As measured, FeSO4 (Cmcm) has an ordered moment of 4.1 μB (orthorhombic, for Fe, 4.2 K). According to DFT-PBEsol, alpha-FeSO4 has a largest local spin magnetic moment μ_spin of 3.515 μB. At the MS2 level, zircon-type YAsO4 (110) (film 10.0 angstroms in thickness) (remark: doubtful: it includes the strain energy of another functional's geometry) shows an E_surf of 0.91 J m⁻².